With HSE06, we obtain for Ga2ZnMg3P2N8 in P1, no. 1 a calculated band gap of 3.96 eV. With SCAN, we obtain for SrAuSe2 in C2/m a calculated band gap of 0.71 eV. Calculations on Zn4Hg3CdS8 in P3m1, no. 156 with r2SCANh yield a calculated band gap of 1.27 eV. Calculations on ordered Hf0.5Zr0.5S2 in P-3m1, no. 164 with HISS+SOC yield a calculated band gap of 2.00 eV. Calculations on T′-CuLa2O4 (+1.8% shear strain between [001] and [110]) with WC yield a calculated band gap of 0.00 eV. With LAK, we obtain for YAlO3 in Pnma (+2% biaxial strain in the (100) plane) a calculated band gap of 6.18 eV. With PBEsol, we obtain for VBaAs2O8 in C2/m, no. 12 (+0.5% biaxial strain in the (001) plane) a calculated band gap of 0.00 eV. With r2SCAN, we obtain for chalcopyrite AgAlSe2 in I-42d (+0.5% biaxial strain in the (001) plane) a calculated band gap of 1.77 eV. Experimentally, unstrained AgAlSe2 (chalcopyrite, I-42d) has a band gap of 2.55 eV.